DFT results

Formula; Symmetry; Case; Functional; Result
wurtzite gallium nitride; No. 186; v_N-In_Ga complex, +2 charge state, S = 1/2, symmetry close to Cs; PBEsol on HSE06 geometries; "sum of Ga atomic spin populations 0.36 electrons; sum of In atomic spin populations 0.21 electrons; sum of N atomic spin populations 0.42 electrons"
zinc-blende gallium phosphide; No. 216; H_i-v_P complex, -1 charge state, S = 1/2, symmetry close to Cs; DD-PBE0 on HSE06 geometries; "sum of Ga atomic spin populations 0.56 electrons; sum of H atomic spin populations 0.08 electrons; sum of P atomic spin populations 0.36 electrons"